carbon tetrafluoride phase II (at p = 0.5 GPa) was studied in HSE06+D3, where its maximum distance from F to its first-shell neighbors equals 1.325 angstrom and its volume change equals -6.123 %.